{"formula": "MoIr2Ge3", "sg": "Pmc21", "case": "Mössbauer hyperfine parameters of 193Ir", "xc": "DFT-r2SCAN", "site-averaged isomer shift δIS (rel. to Ir metal) [mm/s]": -0.51}
{"formula": "MnIr3Zn2", "sg": "Cmmm", "case": "193Ir Mössbauer spectrum", "xc": "DFT-r2SCAN", "site-averaged isomer shift δIS (rel. to Ir metal) [mm/s]": -0.59}
{"formula": "MnIr2", "sg": "Pnma", "case": "Mössbauer hyperfine parameters of 193Ir", "xc": "DFT-r2SCAN", "site-averaged isomer shift δIS (rel. to Ir metal) [mm/s]": 0.47}
{"formula": "RhIr5Al6", "sg": "Cmmm", "case": "Mössbauer hyperfine parameters of 193Ir", "xc": "DFT-r2SCAN", "site-averaged isomer shift δIS (rel. to Ir metal) [mm/s]": -0.50}
{"formula": "Ni4Rh3Ir4", "sg": "Immm", "case": "193Ir Mössbauer spectrum", "xc": "DFT-r2SCAN", "site-averaged isomer shift δIS (rel. to Ir metal) [mm/s]": 0.72}
{"formula": "Hf3Ir5", "sg": "Cmmm", "case": "Mössbauer hyperfine parameters of 193Ir", "xc": "DFT-r2SCAN", "site-averaged isomer shift δIS (rel. to Ir metal) [mm/s]": 0.54}
{"formula": "Sc3Ir4Ga", "sg": "Pmmm", "case": "Mössbauer hyperfine parameters of 193Ir", "xc": "DFT-r2SCAN", "site-averaged isomer shift δIS (rel. to Ir metal) [mm/s]": 0.40}
{"formula": "Zr3FeIr2", "sg": "Cmmm", "case": "Mössbauer hyperfine parameters of 193Ir", "xc": "DFT-r2SCAN", "site-averaged isomer shift δIS (rel. to Ir metal) [mm/s]": 1.71}
{"formula": "La2Ir4ZnGe3", "sg": "P-4m2", "case": "Mössbauer hyperfine parameters of 193Ir", "xc": "DFT-r2SCAN", "site-averaged isomer shift δIS (rel. to Ir metal) [mm/s]": 0.21}
{"formula": "SrIr2SnSb", "sg": "P4/nmm", "case": "Mössbauer hyperfine parameters of 193Ir", "xc": "DFT-r2SCAN", "site-averaged isomer shift δIS (rel. to Ir metal) [mm/s]": -0.51}
{"formula": "La2NbIr3Ge4", "sg": "P-4m2", "case": "Mössbauer hyperfine parameters of 193Ir", "xc": "DFT-r2SCAN", "site-averaged isomer shift δIS (rel. to Ir metal) [mm/s]": 0.40}
{"formula": "Fe6RhIr3", "sg": "P21/m", "case": "193Ir Mössbauer spectrum", "xc": "DFT-r2SCAN", "site-averaged isomer shift δIS (rel. to Ir metal) [mm/s]": 0.07}
{"formula": "ScIrGa", "sg": "P-62m", "case": "193Ir Mössbauer spectrum", "xc": "DFT-r2SCAN", "site-averaged isomer shift δIS (rel. to Ir metal) [mm/s]": 1.46}
{"formula": "MoCr2Ir5", "sg": "Fmm2", "case": "Mössbauer hyperfine parameters of 193Ir", "xc": "DFT-r2SCAN", "site-averaged isomer shift δIS (rel. to Ir metal) [mm/s]": 0.77}
{"formula": "WRuIr6", "sg": "P4/mmm", "case": "193Ir Mössbauer spectrum", "xc": "DFT-r2SCAN", "site-averaged isomer shift δIS (rel. to Ir metal) [mm/s]": 0.41}
{"formula": "La2CoIr4P3", "sg": "P-4m2", "case": "193Ir Mössbauer spectrum", "xc": "DFT-r2SCAN", "site-averaged isomer shift δIS (rel. to Ir metal) [mm/s]": -0.13}
{"formula": "MgHf3Ir4", "sg": "R-3m", "case": "Mössbauer hyperfine parameters of 193Ir", "xc": "DFT-r2SCAN", "site-averaged isomer shift δIS (rel. to Ir metal) [mm/s]": 1.03}
{"formula": "Sc5Ir4Al", "sg": "P4/mmm", "case": "193Ir Mössbauer spectrum", "xc": "DFT-r2SCAN", "site-averaged isomer shift δIS (rel. to Ir metal) [mm/s]": 1.15}
{"formula": "Y3ScIr4", "sg": "P4/mmm", "case": "Mössbauer hyperfine parameters of 193Ir", "xc": "DFT-r2SCAN", "site-averaged isomer shift δIS (rel. to Ir metal) [mm/s]": 1.28}
{"formula": "CaIrZnAl", "sg": "Amm2", "case": "Mössbauer hyperfine parameters of 193Ir", "xc": "DFT-r2SCAN", "site-averaged isomer shift δIS (rel. to Ir metal) [mm/s]": 1.25}
{"formula": "HfTi2Ir3", "sg": "P4/mmm", "case": "193Ir Mössbauer spectrum", "xc": "DFT-r2SCAN", "site-averaged isomer shift δIS (rel. to Ir metal) [mm/s]": 1.18}
{"formula": "Y4Ir3Ag", "sg": "R-3m", "case": "Mössbauer hyperfine parameters of 193Ir", "xc": "DFT-r2SCAN", "site-averaged isomer shift δIS (rel. to Ir metal) [mm/s]": 1.66}
{"formula": "Ti6NbIr5", "sg": "Cmmm", "case": "Mössbauer hyperfine parameters of 193Ir", "xc": "DFT-r2SCAN", "site-averaged isomer shift δIS (rel. to Ir metal) [mm/s]": 1.36}
{"formula": "FeIr2", "sg": "Cmcm", "case": "193Ir Mössbauer spectrum", "xc": "DFT-r2SCAN", "site-averaged isomer shift δIS (rel. to Ir metal) [mm/s]": 0.43}